First-principles data

Task: estimate the MACE-MPA-0 (machine-learned potential) result for MgAlGaO4 in Imma.
Answer: energy of formation -2.70 eV/atom